Computed values

compound, symmetry, system, functional, result
Cu2FeF6, "P21/c, No. 14", -, r2SCAN+U, volume 12 Å³ per atom
MgAl2SbAsSe4, R-3m, -, HSE06, calculated band gap 0.5 eV
WOs, "Pmma, No. 51", (001) surface, r2SCAN, surface energy 2.6 J/m²
NaMg5Ni2O8, "R-3m, No. 166", -, r2SCAN+U, volume 9 Å³ per atom